First-principles data

zinc-blende GaSb [F-43m], -3% uniaxial strain along [111] / DFT-PBEsol / strain energy per atom 7.551 meV atom⁻¹ / σ_uniaxial (tensile > 0) -2.780 GPa
Co2PtPd [No. 123] / EAM (force field) (remark: without LO-TO splitting) / highest Γ-point phonon frequency 253 cm-1
Bi2TiAlO6 [No. 123], under an applied pressure of 9 GPa / MACE-MPA-0 (machine-learned potential) / volume per atom 11.2 Å³ per atom
In5AlP2As4 [No. 6], -1.6% equibiaxial strain in (001) / DFT-PBE / longest As–neighbour distance in the first coordination sphere 2.663 Å / strain component in the direction normal to (001) 0.811 %
HfZr3C3N [No. 160], +2.4% equibiaxial strain in (0001) / DFT (r2SCAN) / mean density of states in a window of roughly ±0.2 eV centred on E_F 0.144 states/eV per atom / strain energy per atom 23.49 meV atom⁻¹ / average in-plane normal stress (+ tensile, − compressive) 12.12 GPa
W3Ge2Si4 [Fmm2], +0.8% biaxial strain in the (010) plane / DFT-PBEsol / strain energy per atom 2.950 meV atom⁻¹ / average in-plane normal stress (+ tensile, − compressive) 4.219 GPa
NaHS [No. 11] / PET-MAD-S 1.6+D3(BJ) (machine-learned potential) / volume per atom 16.4 Å³ per atom
Ge2SSe3 [P3m1] / PBE+D3(BJ) (remark: without LO-TO splitting) / highest Γ-point phonon frequency 347 cm-1
Ta2NbMoC4 [C2/m], +1.5% biaxial strain in the (100) plane / DFT-PBEsol / calculated band gap 0.00 eV
MgZnO2 [P-6m2], -1.5% biaxial strain in the (10-10) plane / DFT (r2SCAN) / volume per atom 11.0 Å³ per atom
trigonal Ti2C [No. 166] / DFT-PBEsol (remark: without LO-TO splitting) / highest Γ-point phonon frequency 655 cm-1
Ag [Im-3m] / PBE+D2 / ⟨v_F⟩ 13.68 10⁵ m/s / total energy with respect to the P63/mmc structure -41.94 meV atom⁻¹